hexagonal La<sub>2</sub>O<sub>3</sub> (space group No. 164), Sc<sub>La</sub>, charge -1, spin 1/2, about Cs symmetry, nucleus: La with 7 O at 2.39 to 2.84 Å, 3.75 Å from the atom with the most spin, mean of 2 alike / PBEsol on HSE06 geometries (remark: hardly checked against measurements for such a metal; the cell is far too small for this state; the orbital term is left out, and may be large; the isotropic part lacks core polarization) / isotropic ¹³⁹La hyperfine coupling a 7.51 MHz / axial ¹³⁹La hyperfine coupling b (A∥ = a + 2b) 6.22 MHz